compound & space group & case & theory & result \\
\hline
Cu2InGaS4 & I-4 & light: 638, lifetime: 1, gap: HSE06, bands: semilocal & a photovoltaic cell's simulation (drift-diffusion, with HSE06's gap and AMSET on r2SCAN's bands) & cell efficiency under the laser at 638 nm 51.5 %; open-circuit voltage under the laser at 638 nm 1.24 V; short-circuit current per watt under the laser at 638 nm 494 mA/W; fill factor under the laser at 638 nm 84 % \\
trigonal Te & P3$_{1}$21, No. 152 & - & a photovoltaic cell's simulation (drift-diffusion, with HSE06's gap and AMSET on r2SCAN's bands) & cell efficiency under the laser at 638 nm 4.6 %; fill factor under the laser at 638 nm 51 %; short-circuit current per watt under the laser at 638 nm 515 mA/W; open-circuit voltage under the laser at 638 nm 0.17 V \\
AlAs$_{2}$GaSZn & Pmn2$_{1}$, No. 31 & light: 638, lifetime: 1, gap: HSE06, bands: semilocal & a photovoltaic cell's simulation (drift-diffusion, with HSE06's gap and AMSET on r2SCAN's bands) & cell efficiency under the laser at 638 nm 41.7 %; open-circuit voltage under the laser at 638 nm 1.37 V; short-circuit current per watt under the laser at 638 nm 433 mA/W; fill factor under the laser at 638 nm 70 % \\